Computed values

germanium monosulfide (GeS) (P4/nmm, no. 129) by r2SCAN + SOC (remark: The undoped crystal's own electrons and holes change the coefficient by 10 μV/K or more up to 10¹⁸ per cm³ at 900 K, and the second set's often at heavier doping and lower temperature too. Those values hang on the gap, and on giving electrons and holes the same relaxation time. r2SCAN usually makes a gap too narrow. HSE06 gives these bands a gap of 1.13 eV) -> Seebeck coefficient at zero doping and T = 600 K 208 uV/K, Seebeck coefficient at zero doping and T = 900 K 135 uV/K
In3AlF6 (Fmmm, no. 69) by r2SCAN + SOC (remark: The undoped crystal's own electrons and holes change the coefficient by 10 μV/K or more up to 10¹⁸ per cm³ at 900 K, and the second set's often at heavier doping and lower temperature too. Those values hang on the gap, and on giving electrons and holes the same relaxation time. r2SCAN usually makes a gap too narrow. HSE06 gives these bands a gap of 1.75 eV) -> a-axis Seebeck coefficient αa (undoped, T = 600 K) -370 uV/K, a-axis Seebeck coefficient αa (undoped, T = 900 K) -333 uV/K, thermoelectric power of the undoped crystal parallel to the b axis at 600 K 455 uV/K, thermoelectric power of the undoped crystal parallel to the b axis at 900 K 346 uV/K, Seebeck tensor component Scc at 600 K without doping -1022 uV/K, Seebeck tensor component Scc at 900 K without doping -574 uV/K
YAuSn (P63mc, no. 186) by HSE06 + SOC -> a-axis Seebeck coefficient αa (undoped, T = 300 K) -13 uV/K, a-axis Seebeck coefficient αa (undoped, T = 600 K) -16 uV/K, a-axis Seebeck coefficient αa (undoped, T = 900 K) -14 uV/K, Seebeck tensor component Scc at 300 K without doping -26 uV/K, Seebeck tensor component Scc at 600 K without doping -41 uV/K, Seebeck tensor component Scc at 900 K without doping -48 uV/K
CuBeGaSe3 (Cm, no. 8) by HSE06 + SOC -> Seebeck coefficient at zero doping and T = 900 K -486 uV/K
BaSn3Te4 (Cmmm, no. 65) by HSE06 + SOC -> Seebeck coefficient at zero doping and T = 300 K 84 uV/K, Seebeck coefficient at zero doping and T = 600 K 21 uV/K, Seebeck coefficient at zero doping and T = 900 K -66 uV/K
Ca3Al2Si2 (Immm, no. 71) by r2SCAN + SOC (remark: The undoped crystal's own electrons and holes change the coefficient by 10 μV/K or more up to 10²¹ per cm³ at 300 K, up to 10²¹ at 600 K and up to 10²¹ at 900 K, and the second set's often at heavier doping and lower temperature too. Those values, of which some even have their sign reversed, hang on the overlap, and on giving electrons and holes the same relaxation time. r2SCAN can close a real gap. HSE06 gives these bands no gap) -> Seebeck coefficient at zero doping and T = 300 K 0 uV/K, Seebeck coefficient at zero doping and T = 600 K -2 uV/K, Seebeck coefficient at zero doping and T = 900 K -4 uV/K
KInTe2 (I4/mcm, no. 140) by HSE06 + SOC -> a-axis Seebeck coefficient αa (undoped, T = 900 K) -420 uV/K, Seebeck tensor component Scc at 900 K without doping -583 uV/K
Ga4SnSb2Se (I-42m, no. 121) by HSE06 + SOC -> Seebeck coefficient at zero doping and T = 300 K -693 uV/K, Seebeck coefficient at zero doping and T = 600 K -349 uV/K, Seebeck coefficient at zero doping and T = 900 K -244 uV/K
SmIrSi3 (I4mm, no. 107) by HSE -> a-axis Seebeck coefficient αa (undoped, T = 300 K) 4 uV/K, a-axis Seebeck coefficient αa (undoped, T = 600 K) 6 uV/K, a-axis Seebeck coefficient αa (undoped, T = 900 K) 5 uV/K, Seebeck tensor component Scc at 300 K without doping 4 uV/K, Seebeck tensor component Scc at 600 K without doping 8 uV/K, Seebeck tensor component Scc at 900 K without doping 12 uV/K
osmium ditelluride (OsTe2) (Pnnm, no. 58) by r2SCAN + SOC (remark: The undoped crystal's own electrons and holes change the coefficient by 10 μV/K or more up to 10¹⁹ per cm³ at 900 K, and the second set's often at heavier doping and lower temperature too. Those values hang on the gap, and on giving electrons and holes the same relaxation time. r2SCAN usually makes a gap too narrow. HSE06 gives these bands a gap of 1.07 eV) -> a-axis Seebeck coefficient αa (undoped, T = 600 K) -43 uV/K, a-axis Seebeck coefficient αa (undoped, T = 900 K) -95 uV/K, thermoelectric power of the undoped crystal parallel to the b axis at 600 K -45 uV/K, thermoelectric power of the undoped crystal parallel to the b axis at 900 K -22 uV/K, Seebeck tensor component Scc at 600 K without doping -200 uV/K, Seebeck tensor component Scc at 900 K without doping -138 uV/K
Ca6Sn2NF (Fm-3m, no. 225) by HSE06 + SOC -> Seebeck coefficient at zero doping and T = 300 K -18 uV/K, Seebeck coefficient at zero doping and T = 600 K -10 uV/K, Seebeck coefficient at zero doping and T = 900 K -6 uV/K
Cu2CdIn2Se5 (Cm, no. 8) by r2SCAN + SOC (remark: The undoped crystal's own electrons and holes change the coefficient by 10 μV/K or more up to 10¹⁹ per cm³ at 300 K, up to 10²⁰ at 600 K and up to 10²⁰ at 900 K, and the second set's often at heavier doping and lower temperature too. Those values, of which some even have their sign reversed, hang on the gap, and on giving electrons and holes the same relaxation time. r2SCAN can close a real gap. HSE06 gives these bands a gap of 0.58 eV) -> S (undoped, third-best conducting axis, 300 K) -107 uV/K, S (undoped, third-best conducting axis, 600 K) -117 uV/K, S (undoped, third-best conducting axis, 900 K) -118 uV/K